DFT results

[revPBE] tantalum(III) nitride (TaN), thin (10-10)-oriented layer, around 7 angstroms thick, outermost tantalum swapped out for ruthenium: work function = 4.4 eV
[DFT-LDA] Hf4CN (#65), (010) facet, 11.4 Å thin film: work function = 3.0 eV
[DFT (PBE)] CoFe3, thin (010)-oriented layer, film thickness ~8 Å, {110}-oriented with respect to the parent cubic axes, Pd in place of the outermost Co: work function = 4.9 eV
[DFT (PBEsol)] NiPtSi2 (#31), (100) facet, 5.2 Å thin film: work function = 4.8 eV
[vdW-DF-cx] In2SbBi (#99), isolated sheet, layer number N = 1 (remark: doubtful): work function = 3.9 eV
[DFT (PBEsol)] ordered Hf0.5Ti0.5Si (#11), (010) facet, 3.7 Å thin film: work function = 4.2 eV
[DFT (PBE)] CuCdGe (#46), (010) facet, 9.5 Å thin film: work function = 3.9 eV
[DFT (PBE)] Co2Pd (#164), (10-10) facet, 4.6 Å thin film: work function = 4.7 eV